First-principles data

## MgCd6S3Te4 in R3m
HSE results
calculated widest gap in the density of states around E_F: 0.942 eV
calculated HOMO-LUMO gap: 0.942 eV

## NaLa2C3O9F in P-6m2, nitrogen substituting for oxygen (N_O) (3-fold site), 1 in 27
DD-RSH-CAM results
calculated widest gap in the density of states around E_F: 6.429 eV
calculated HOMO-LUMO gap: 6.429 eV
net spin magnetization integrated over the cell: 1 Bohr magnetons
largest single-site spin moment (m_max): 0.484 Bohr magnetons

## CsKO2 in C2/c
r2SCAN+D3(BJ) results
calculated widest gap in the density of states around E_F: 2.599 eV
calculated HOMO-LUMO gap: 2.599 eV

## Zn2BiSbO6 in R-3, neutral zinc monovacancy (V_Zn), 40-atom cell
HSE results
calculated widest gap in the density of states around E_F: 3.184 eV
calculated HOMO-LUMO gap: 0.000 eV